## tetragonal MnNi2CuN (P4/mmm)
MACE-MPA-0 (machine-learned potential) results
remark: not the ground state
formation energy from the elements: -0.12 eV atom⁻¹

## trigonal AuGeP (P3m1)
optB86b-vdW results
formation energy from the elements: 0.07 eV atom⁻¹

## trigonal ordered GeTe1.75Se0.25 (P3m1)
DFT (LDA) results
formation energy from the elements: 0.00 eV atom⁻¹

## tetragonal SrRuIrAs2 (I-4m2)
OFR2 results
formation energy from the elements: -0.69 eV atom⁻¹